First-principles data

We ran r2SCAN with HSE06 band edges on a substitutional F impurity at the Se site (F_Se) in defect chalcopyrite zinc gallium selenide (space group I-4, tetragonal) (in the growth limit that most favours this defect) (remark: further charges may be stable) and found that its formation energy with Fermi level at valence band top (charge +1) is -0.04 eV, its formation energy with Fermi level at valence band top (charge -1) is 3.38 eV and its formation energy with Fermi level at valence band top (charge -2) is 6.35 eV.

When a random alloy of Hg₀.₂₅₇Zn₀.₇₄₃Se (space group F-43m, cubic) is calculated with r2SCAN+rVV10, the mean nearest neighbour distances (Hg–Se) is 2.64 Å and the mean nearest neighbour distances (Zn–Se) is 2.45 Å.

We ran r²SCAN on AuCu3-type Pd₃Sc(100) surface (top layer 2 Pd, then ScPd and, on the other side, top layer ScPd, then 2 Pd) and found that its mean surface energy is 1.79 J/m² and its mean tensile surface stress averaged over directions is 1.6 N/m.

We ran r²SCAN on a substitutional Ga impurity at the Si site adjacent to a substitutional Sc impurity at the Si site (Ga_Si–Sc_Si) in 4H-silicon carbide and found that its binding energy (positive if they attract) (Ga_Si(0) + Sc_Si(0) → Ga_Si–Sc_Si(0)) is 0.22 eV, its binding energy (positive if they attract) (Ga_Si(-1) + Sc_Si(0) → Ga_Si–Sc_Si(-1)) is 0.22 eV and its binding energy (positive if they attract) (Ga_Si(-1) + Sc_Si(-1) → Ga_Si–Sc_Si(-2)) is -0.48 eV.

We ran r²SCAN on a neutral missing Sc atom (v_Sc) in Co₂Sc₃Ge₃ (space group Cmcm, orthorhombic) (Wyckoff 4c, x = 0, y = 0.14, z = 0.25, scandium-rich) and found that its defect formation energy is 3.17 eV.

When Li on Zn's site in Ca5ZnO6 (space group C2/m) is calculated with r2SCAN with HSE06 band edges (remark: further charges may be stable), the emission width at 300 K (electron capture at charge 0) is 0.61 eV.

When the P self-interstitial (Pᵢ) in Ga₈As₇P (space group F-43m, cubic) is calculated with r2SCAN with HSE06 band edges, the transition level above valence band (+1/0) is 0.08 eV, the transition level below conduction band (+1/0) is 1.41 eV, the transition level above valence band (0/-1) is 0.88 eV and the transition level below conduction band (0/-1) is 0.61 eV.

We ran DD-RSH-CAM on N on S's site in Sr2Bi2O2S3 (space group C2/m) (site 4i at 0.37 0 0.29) and found that its transition level above valence band (0/-1) is 0.73 eV and its transition level below conduction band (0/-1) is 1.54 eV.

We ran r²SCAN on Ga₄PdRhSr₂(001) surface (space group Amm2, orthorhombic) (top layer Sr, then 2 Ga and Rh) and found that its work function is 2.25 eV.

When CaFe2O4-type strontium yttrium oxide(100) surface (top layer a half layer of Sr, then O) is calculated with r²SCAN, the filled surface states above valence top is 0.29 eV, the empty surface states below conduction bottom is 1.31 eV and the tensile surface stress averaged over directions is 0.2 N/m.

When substitutional N adjacent to an interstitial F atom (N_Si–Fᵢ) in diamond cubic silicon is calculated with r²SCAN, the binding energy (positive if they attract) (N_Si(-1) + F_i(+1) → N_Si–F_i(0)) is 2.19 eV.

When a dilute Cu solute in Zr3GaC2 (space group P63/mmc) is calculated with r²SCAN (remark: it replaces Ga), the heat of solution at saturation is 1.09 eV and the change of volume is -2.3 Å³ per solute atom.

We ran r2SCAN with HSE06 band edges on a substitutional N impurity at the O site (N_O) in GeSe₂O₆ (space group Pa-3, cubic) and found that its emission width at 300 K (hole capture at charge -1) is 0.64 eV.

When a substitutional As impurity at the Te site (As_Te) in osmium ditelluride (OsTe₂) (space group Pnnm, orthorhombic) is calculated with HSE06 (remark: further charges may be stable), the transition level above valence band (+1/-1) is 0.11 eV and the transition level below conduction band (+1/-1) is 1.01 eV.

We ran HSE06 on N on O's site in HfZrO4 (space group P-1) (site 2i at 0.43 0.17 0.34) (remark: further charges may be stable) and found that its zero phonon line (electron capture at charge 0) is 3.36 eV, its relaxation energy (electron capture at charge 0) is 1.18 eV, its mean phonon energy (electron capture at charge 0) is 53 meV, its lower bound on the Huang Rhys factor (electron capture at charge 0) is 22.2, its classical barrier to nonradiative capture (electron capture at charge 0) is 1.00 eV and its emission peak if radiative (electron capture at charge 0) is 2.18 eV.

We ran HSE06 on a substitutional N impurity at the O site adjacent to a substitutional Si impurity at the Zr site (N_O–Si_Zr) in monoclinic zirconia (remark: N_O–Si_Zr(+4) has rearranged away from the named sites) and found that its net spin moment (charge +4) is 1 μB.